DFT results

Sc2Sb2Se3Te3, 2D sheet / v2-sregTM (remark: doubtful) / electron affinity 4.2 eV
Ca4Mg6ZnIn3 (P1) / PET-MAD-S 1.6 (machine-learned potential) / volume 26 Å³/atom
Ti3AgAl4 (P2/m) / DFT-r2SCAN / formation energy -0.3 eV/atom
Ta3Au2 (I4/mmm), (001) surface, 7.6 Å film / DFT (LDA) (remark: doubtful: it includes the strain energy of another functional's geometry) / surface energy 2.1 J/m2
Sr3As2 (Immm), (100) surface, 9.1 Å thick / CHGNet 0.3.0 (machine-learned potential) / surface energy 0.6 J/m2
V2FeS4 (C2/m) / sX-LDA / largest spin moment on one atom 3.735 μB
PtPd2Te3Se3 (R3) / rVV10 / density of states within about 0.2 eV of the Fermi level 0.454 states/eV per atom / shear modulus (Hill average) 24.88 GPa / Young's modulus (Hill average) 65.62 GPa / elastic constant C11 122.6 GPa / elastic constant C12 49.64 GPa / elastic constant C13 40.54 GPa
ScSeS (P-1), (100) surface, 11.2 Å thick / DFT-HSE06 (remark: doubtful: the k-mesh, or the interpolation on it, may be too coarse) / electron affinity 3.7 eV
YRhZn, (10-10)-oriented slab, thickness t ≈ 12 Å (ordered-cell indices) / BEEF-vdW / work function 3.3 eV
Sc8InS4 (I4/m), (101) surface, 3.4 Å film / DFT-HSE06 / calculated band gap 0.0 eV
InAl4AsSb4 (R3m), (11-20) surface, 8.7 Å thick / DFT-PBEsol / ionization potential 4.9 eV
Ni3Cu7 (C2/m), (010) surface, 7.1 Å thick / DFT-PBEsol / surface energy 2.1 J/m2